Simulation summary

K4ZnSb2 (R-3m) | PBEsol (remark: doubtful) | mh* (harmonic average over directions) 1.622 m_0